According to DFT-r2SCAN, Ru at the Mg position (RuMg) in sellaite (magnesium fluoride) (remark: this charge state isn't settled) has a d_min(Ru–F), q = +1 of 1.99 angstrom, a Ru off-site displacement, q = +1 of 0.01 angstrom, a d_min(Ru–F), q = 0 of 2.08 angstrom, a Ru off-site displacement, q = 0 of 0.01 angstrom, a d_min(Ru–F), q = -1 of 2.23 angstrom and a Ru off-site displacement, q = -1 of 0.00 angstrom. According to HSE06 ΔSCF on r2SCAN geometries, Ag at the Al position (AgAl) in wurtzite aluminum nitride (P63mc) (charge -2, atom: Al with 4 N at 1.80 to 1.91 Å, 3.1 Å from the defect) (remark: such values missed their lab check, which had only other elements) has a ΔBE(Al 2p) vs. defect-free bulk of -1.20 eV. According to transition-state theory on optB88-vdW//r2SCAN+rVV10, the reaction Hf(OtBu)4 → Hf(OtBu)3* + OtBu* (Hf(OtBu)4 = tetrakis(tert-butoxo)hafnium) at a full inhibitor layer of acetylacetone (enol) (bound by Hacac → C5H7O2* + ½ H2; 2.7 per nm²), less one molecule per cell, on bare Cu(111) surface (at a gas pressure of 10 Pa, in a 1.48 nm² simulation cell) (remark: not checked against measurements; a product has no bond to the surface, and might desorb; an unconfirmed saddle; includes a rearrangement of the surface; the inhibitors move aside, over an unknown barrier; with estimated vibrations) has a log10(net TOF / s⁻¹) at 150 °C, without competing reactions of 3.2, a log10(net TOF / s⁻¹) at 250 °C, without competing reactions of 1.8 and a log10(net TOF / s⁻¹) at 350 °C, without competing reactions of 0.7. At the RPBE//rev-vdW-DF2 level, the splitting of adsorbed CH2NH2 into adsorbed CH2NH and one hydrogen adatom on the silicon-terminated (210) face of TiSi (axis lengths b < c < a) shows an activation barrier relative to the adsorbed reactant of 1.05 eV. According to optB88-vdW//rev-vdW-DF2, the elementary step CH3NCH* → CH3N* + CH* on CoAl(110) with mixed Al/Co termination (remark: not checked against measurements) has an energy change of the surface reaction, each species adsorbed on its own of -0.18 eV. According to LAK on r2SCAN geometries, an In atom (bonded to 6 O; 3.47 Å from the defect) at an O vacancy (charge +2; the missing O was bonded to 3 In; nearest metals In at 2.3 Å, In at 2.4 Å, In at 2.7 Å, Ga at 3.0 Å and Zn at 3.1 Å) in In-Ga-Zn oxide (amorphous, 4:2:3 metal atomic ratio) (remark: such values missed their lab check, which had only other elements; a learned potential made the glass; includes a lasting rearrangement of the glass) has a ¹¹⁵In nuclear quadrupole coupling constant (C_Q) of -280 MHz. According to DFT-HSE06, Cr at the In position (CrIn) in bixbyite indium(III) oxide (Ia-3) (6-coordinate In site, mean In–O bond length 2.19 Å, spin-only moments 2 μB (charge +1) and 3 μB (charge 0), charge 0 in a higher-lying local minimum) has a ΔQ in the one-dimensional configuration coordinate diagram (+1/0) of 1.90 amu^½ Å and a max. atomic displacement, +1/0 of 0.19 angstrom. According to B2GP-PLYP-D3(BJ)//ωB97X-D3(BJ), the gas-phase dissociative ionization e⁻ + TiI4 → TiI3⁺ + I + 2 e⁻ (remark: not checked against measurements; includes a large, rough spin-orbit shift) has a 0 K thermochemical limit for the reaction of 10.73 eV. At the BEEF-vdW on rev-vdW-DF2 geometries level, an ordered monolayer of the carboxylic acid C7H5F9O2 (R-COOH → RCOO* + H*, R = 1H,1H,2H,2H-perfluorohexyl, H* on a surface anion) on uncoated Cu2O(111) substrate (remark: this kind of calculation missed its lab check; a non-stoichiometric surface may be more stable; at one density or more, protons moved, so the layer isn't quite the equation's product; at one density or more, includes a rearrangement of the surface) shows a SAM packing density with the lowest energy per adsorbate (1.61 vs 2.15 vs 3.23) of 1.61 molecules/nm². According to r2SCAN+rVV10, wurtzite AlN with Zn on 8.33% of the cation sites and Ti on 8.33% of the cation sites ((0001) film at +2% biaxial strain, one quasi-random Al40Zn4Ti4N48 cell, single domain) has an e33 (clamped-ion) of -0.45 C/m2, an internal-relaxation part of the piezoelectric stress coefficient e33 of 2.69 C/m2 and a C33 (clamped-ion) of 410 GPa. According to ωB97M-V//ωB97X-D3(BJ), the reaction CFCl2(g) + e⁻ → CCl2⁺(g) + F⁻(g) + e⁻ (remark: not checked against measurements) has a 0 K thermochemical limit for the reaction of 9.98 eV. According to LAK + Boltzmann transport with a constant mean free path, LuNiBC (P4/nmm) (r²SCAN geometry) (remark: the same calculation in r2SCAN missed its lab check) has an apparent charge-carrier density from the modulus of the mean Hall constant at 295 K of 1.49 ×10²² cm⁻³ and a Hall mobility μH at 295 K per nanometer of mean free path of 1.72 cm2/V·s. At the binary-encounter-Bethe (BEB) theory on Hartree-Fock orbitals with an ωB97M-V threshold level, gaseous SiCl2Br (name: bromodichlorosilyl radical) (remark: not checked against measurements) shows a total electron-impact ionization cross section at 70 eV of 12.6 Å², a total electron-impact ionization cross section at 100 eV of 11.9 Å², a total electron-impact ionization cross section at 200 eV of 9.06 Å², a total electron-impact ionization cross section at 500 eV of 5.12 Å² and a total electron-impact ionization cross section at 1000 eV of 3.05 Å². According to HSE06 on r2SCAN geometries, a Ga atom (neighbours O at 1.91, 1.91, 1.93 and 2.00 Å; nearest metal Ga at 2.92 Å; 1.89 Å from the defect) with the most spin in its sphere at an O vacancy (charge +1; the missing O was bonded to 3 Ga; nearest metals Ga at 1.7 Å, Ga at 1.9 Å, Ga at 2.4 Å, Ga at 3.3 Å and Ga at 3.6 Å) in amorphous Ga2O3 (remark: a learned potential made the glass; this form is never the stable one in HSE06) has a local s spin magnetization inside the PAW sphere of 0.058 electrons, a p component of the local spin magnetization in the PAW sphere of 0.054 electrons and a d-orbital spin population in the atom's PAW sphere of 0.011 electrons. At the transition-state theory on r2SCAN+rVV10 level, butylphosphonic acid adsorbed on amorphous HfO2 film surface with an areal OH density of 6.7/nm² (at a gas pressure of 10 Pa, in a 1.19 nm² simulation cell) (remark: not checked against measurements; one patch of a glass that a learned potential made) shows a log10 of the equilibrium fractional coverage of the molecular (non-dissociated) precursor state at 250 °C, ignoring its reactions of 0.0. According to RPBE//rev-vdW-DF2, the reaction Ti(CH3)2Cp2* → Ti(CH2)(CH3)Cp2* + H* on Al-terminated Al3Ti(110) (remark: it probably has a faster way to split; the reactant is unbound in this method, so this means little) has an activation barrier relative to the adsorbed reactant of 1.49 eV. According to transition-state theory with Eckart tunneling on ωB97M-V//ωB97X-D3(BJ), the ligand-exchange pathway from TaCl5 + Al(C2H5)3 to Ta(C2H5)Cl4 + Al(C2H5)2Cl in the gas phase (remark: not checked against measurements; overstated, as the saddle lies below the reactants) has a log₁₀ reaction probability per collision (100 °C, high-pressure limit) of 0.0, a log₁₀ reaction probability per collision (200 °C, high-pressure limit) of 0.0, a log₁₀ reaction probability per collision (300 °C, high-pressure limit) of -0.5 and a log₁₀ reaction probability per collision (400 °C, high-pressure limit) of -1.3. According to HSE06 + Boltzmann transport with a constant mean free path, C15 Al2Ca (r²SCAN geometry) (remark: the same calculation in r2SCAN missed its lab check) has a low-field ordinary Hall constant at 295 K (positive if hole-like) of 3.03 ×10⁻¹⁰ m³/C. At the ωB97M(2)//ωB97M-V level, the gas-phase reaction Ru(CH2CHCH2)2(cod) → RuH(CH2CHCH2)(cod) + CH2CCH2 (cod: 1,5-cyclooctadiene) (remark: the same calculation in ωB97M-V missed its lab check on main-group barriers; the saddle lies below the separated products; a bond opens before this saddle, over an unknown barrier) shows a ΔH‡_298 (single step) of 147.5 kJ/mol. At the r2SCAN+rVV10 level, monoclinic (P21/c) HfO2 with Sr on 9.38% of the cation sites and compensating vacancies on 4.69% of the O sites (stress-free, one quasi-random Hf29Sr3O61 cell) shows a mean Z* of Sr of 2.58 e, a mean Z* of Hf of 5.05 e and a mean Z* of O of -2.53 e. According to rev-vdW-DF2, PF3* ⟶ PF2* + F* at the Si-terminated (011) facet of IrSi (lattice constants b < a < c) (remark: not checked against measurements) has an energy change of the surface reaction, each species adsorbed on its own of -1.17 eV. According to r2SCAN-D4//ωB97X-D3(BJ), gaseous RuCp2 (name: bis(cyclopentadienyl)ruthenium) (remark: not checked against measurements) has an adiabatic ionization energy (AIE) of 7.13 eV. According to PBE0-D3(BJ), gaseous InCpCl2 has an electric dipole moment of 3.03 D, a HOMO energy level of -7.33 eV, a calculated frontier orbital energy gap of 5.19 eV, a zero-point correction of 223.5 kJ/mol, a standard entropy S° at 298 K of 411 J/(mol K) and a strongest infrared absorption peak, harmonic wavenumber of 787 cm^-1. At the HISS level, a Si dangling bond with three C neighbors and an added O atom near the polar 4H-SiC/SiO2 interface (0.8 Å from the SiO2/4H-SiC(0001) Si-face interface (interface 1), on the 4H-SiC side) (remark: one site in one model; the site was built around H, so may be tight; a lower structure may be missing; not checked against measurements) shows an E_bind of O (isolated-atom reference, positive = stable against loss of the atom), same charge 0 with and without the atom of 4.33 eV. According to DFT-r2SCAN, H_i in a-In-Zn-O (In:Zn = 2:1) (independent structural model 6 with 168 atoms) (remark: a learned potential made the glass; not checked against measurements; the RPA puts such levels lower in energy) has a level depth EC − ε(+1/-1) with each charge at its own most stable site (charge -1 limited to the hydride form) of -1.34 eV. At the HSE06 on r2SCAN geometries level, an O atom (bonded to 1 In, 1 Ga and 1 Zn; 3.78 Å from the defect) at an O vacancy holding one H (charge +1; as H on metal; the missing O was bonded to 3 Ga; nearest metals Ga at 1.9 Å, Ga at 2.3 Å, Ga at 2.3 Å, Zn at 2.5 Å and Ga at 3.4 Å) in In-Ga-Zn oxide (amorphous, 1:2:1 metal atomic ratio) (remark: such values missed their lab check; a learned potential made the glass) shows a ¹⁷O quadrupolar coupling constant C_Q of 6.11 MHz. According to DFT-r2SCAN, F at the Mo/TiN coincidence phase boundary, (110) plane of Mo against the Ti-terminated (111) plane of TiN (solute coverage 1 atom per 0.98 nm², 14:13 coincidence cell, 0.8° rotation, TiN strained 0.2% and -2.7%) (remark: not checked against measurements; an idealized interface, with no sites tried inside the TiN) has an energy change on moving the solute from a substitutional site in bulk Mo to the most stable segregation site of -3.04 eV. At the rev-vdW-DF2 level, cyclo-C(CH2CH3)(SiH3)CHCHCHCH/NiSi(111) (Ni/Si termination) (remark: this method missed its lab check; some starts fell apart, so it may be short-lived) shows an energy of adsorption (negative = exothermic) of -1.75 eV and an E_f [CH4(g)/SiH4(g)/H2(g) reference] of 5.47 eV. According to DFT-PBEsol, Ga/Nb co-substituted Pca2₁ ZrO2 (Ga on 3.12% of cation sites, Nb on 3.12% of cation sites) (unstressed, a single quasi-random Zr30GaNbO64 supercell, uniform P reversal in which polar and spacer layers trade places) (remark: the same calculation in r2SCAN+rVV10 missed its lab check; another path to the same state is lower; real films switch at far lower fields) has an intrinsic coercive field for forward switching, from the steepest slope of the energy path of 13.3 MV/cm and an ideal coercive field from the steepest point of the switching energy profile, backward of 13.1 MV/cm. At the DFT-r2SCAN level, the Σ61 (954)[-111] symmetric tilt grain boundary in fcc Rh (remark: not checked against measurements) shows a work of separation W_sep to relaxed, clean crystal surfaces of 3.95 J/m² and a work of separation of the perfect crystal along the grain boundary planes of 5.30 J/m². According to DFT (LDA), a parallel bilayer of MoS2 midway between AbA BcB and AbA CaC stacking (sites lettered from the bottom, anions in capitals, doped by two symmetric gates, carriers at 300 K, atoms held fixed) (remark: not checked against measurements) has a Fel − Fel(AbA BcB) at 3×10¹³ electrons per cm² of 19.52 meV per unit cell. According to ωB97X-D3(BJ), the SiCl4 + SiH3N(CH3)2 → SiCl3N(CH3)2 + SiH3Cl ligand-exchange transition state in the gas phase (singlet PES) has a distance between the Si and Cl atoms of the bond being broken of 2.44 angstrom, a Mayer bond order of the scissile silicon–chlorine bond of 0.54, a distance between the Si and N atoms of the bond being broken of 1.98 angstrom, a Mayer bond order of the scissile silicon–nitrogen bond of 0.66, a forming Si–N bond length of 1.84 angstrom and a Mayer bond order (MBO) of the Si–N bond being formed of 0.87.